First-principles data

## theta-aluminium oxide (C2/m, #12), $\mathrm{V_{Al}}$, charge -1, spin 1, on the Al site with 4 O at a mean 1.77 Å, about C2h symmetry, nucleus: Al with 6 O at 1.89 to 1.96 Å, part of the defect, 3.61 Å from the atom with the most spin
HSE06 results
remark: the isotropic part lacks core polarization
²⁷Al isotropic hyperfine coupling constant: -0.57 MHz
²⁷Al dipolar hyperfine coupling b (A$_{∥}$ = a$_{iso}$ + 2b): 0.41 MHz